bare α-quartz SiO2(0001), closed by siloxane bridges, reaction SiMe3(NMe2) → SiMe3* + NMe2* (dissociative adsorption), 1.44 nm² cell by ωB97M-V//r2SCAN+rVV10 (remark: r2SCAN+rVV10 missed its lab check on barriers; may be largely strain) → activation energy from the adsorbed state 3.39 eV, relative energy of the transition state (zero = separated reactants) 2.82 eV, reverse activation energy 0.07 eV, energetic span of the reaction path (largest rise from any state to a later one) 3.39 eV